DFT results

wurtzite-stannite Cu2ZnGeS4 in Pmn21, P substituting for S (site 1 of 3), 1 in 16
functional: HSE06
remark: doubtful: it includes the strain energy of another functional's geometry
ΔE_sub: 1.76 eV

Al₃RhTa₂ in P6₃/mmc, vanadium replacing tantalum, 1 in 12
functional: PBEsol
ΔE_sub: 0.67 eV

Zr₆C₂NSe₃ in C2/m, phosphorus replacing selenium (site 1 of 2), 1 in 9
functional: MACE-MPA-0 (machine-learned potential)
ΔE_sub: 0.28 eV

Ni₅Si₃ in P6₃/mcm, aluminum replacing nickel (8-fold site), 1 in 20
functional: PBEsol
ΔE_sub: 1.57 eV

InAu₂Ni in P4/mmm, copper replacing gold, 1 in 16
functional: r2SCAN
ΔE_sub: 0.06 eV

GaIn₄N₅ in R3m, antimony replacing nitrogen (site 5 of 5), 1 in 15
functional: PBEsol
ΔE_sub: 3.56 eV

Zn₃Cd₅S₇Se in P3m1, iodine replacing sulfur (site 5 of 7), 1 in 21
functional: r2SCAN+rVV10
ΔE_sub: 1.76 eV

Hg₂GeTe₄ in I4̄, aluminum replacing mercury (site 2 of 2), 1 in 10
functional: r2SCAN
remark: doubtful
ΔE_sub: -0.57 eV

CuRuY in C2/m, titanium replacing yttrium, 1 in 12
functional: r2SCAN
ΔE_sub: 0.82 eV

Nb₄BaO₆ in P4/mmm, strontium replacing barium, 1 in 4
functional: r2SCAN+SOC
remark: doubtful: it includes the strain energy of another functional's geometry
ΔE_sub: 0.29 eV

AlGa₃In₃P₇ in R3m, cadmium replacing indium (site 3 of 3), 1 in 9
functional: HSE06
remark: doubtful: it includes the strain energy of another functional's geometry
ΔE_sub: 1.35 eV

Cu3Au-type Cu₃Pt, zirconium replacing platinum, 1 in 8
functional: SG4
remark: doubtful: it includes the strain energy of another functional's geometry
ΔE_sub: 0.48 eV

Ba5CaMg4 in P4/mmm, Ag substituting for Mg (site 2 of 2), 1 in 16
functional: PBEsol
ΔE_sub: -0.13 eV

V₇Ge in Pm3̄, aluminum replacing germanium, 1 in 4
functional: PBEsol
ΔE_sub: 1.02 eV

GaNi₂Si in P4/mmm, zinc replacing nickel, 1 in 16
functional: PBEsol
ΔE_sub: 2.19 eV

Cu4Ga3AlSe8 in P1, P substituting for Se (site 4 of 8), 1 in 16
functional: PET-OMat-S (machine-learned potential)
ΔE_sub: 0.69 eV

GaBP₂ in P4̄m2, selenium replacing phosphorus, 1 in 16
functional: r2SCAN
ΔE_sub: 1.26 eV

alpha-cobalt metal in P6₃/mmc, substitutional calcium, 1 in 36
functional: SevenNet-l3i5 (machine-learned potential)
ΔE_sub: 1.55 eV

GaTi₂ in I4/mmm, tungsten replacing titanium, 1 in 18
functional: r2SCAN+SOC
remark: doubtful: it includes the strain energy of another functional's geometry
ΔE_sub: 0.90 eV

Sn₂Hf₂S₇Se in Pm, bismuth replacing tin (next to 4 S and 2 Se), 1 in 4
functional: PBEsol
remark: doubtful: it includes the strain energy of another functional's geometry
ΔE_sub: 0.54 eV

germanium(IV) selenide in I4̄2d, lead replacing germanium, 1 in 10
functional: PBEsol
ΔE_sub: 0.77 eV

CuNi₃ in Pmm2, gold replacing nickel (site 1 of 3), 1 in 24
functional: r2SCAN
ΔE_sub: 0.36 eV

Zn₄HgSeTe₄ in R3m, aluminum replacing mercury, 1 in 4
functional: LDA
remark: doubtful: it includes the strain energy of another functional's geometry
ΔE_sub: -0.11 eV

kotulskite (PdTe) in P63/mmc, Ta substituting for Pd, 1 in 16
functional: PET-OMat-S (machine-learned potential)
ΔE_sub: 0.85 eV

nickel monoselenide in R3̄m, copper replacing nickel, 1 in 14
functional: r2SCAN+D3(BJ)
ΔE_sub: 0.37 eV

AgAuZr₂ in I4/mmm, cadmium replacing silver, 1 in 8
functional: r2SCAN+SOC
remark: doubtful: it includes the strain energy of another functional's geometry
ΔE_sub: -0.17 eV

AuNi₃YB in P3̄1m, selenium replacing boron, 1 in 6
functional: PET-MAD-S 1.6 (machine-learned potential)
ΔE_sub: 1.34 eV

Ti5Si2Bi in Fmmm, As substituting for Si, 1 in 8
functional: PBEsol
ΔE_sub: -0.41 eV

IrBa₄O₆ in R3̄c, potassium replacing barium (8-fold site), 1 in 16
functional: r2SCAN
remark: doubtful: the cells may differ in a second way, such as a distortion that only some of them made, so their differences needn't come from the stated change
ΔE_sub: 2.44 eV

MgPd3O6 in Cmmm, Li substituting for Mg, 1 in 4
functional: r2SCAN
ΔE_sub: 3.12 eV

lead tetroxide in P4₂/mbc, arsenic replacing lead (6-fold site), 1 in 12
functional: r2SCAN
ΔE_sub: -0.29 eV

K3TaSe2Po2 in Fmm2, W substituting for Ta, 1 in 4
functional: vdW-DF-cx
remark: doubtful: it includes the strain energy of another functional's geometry
ΔE_sub: 2.32 eV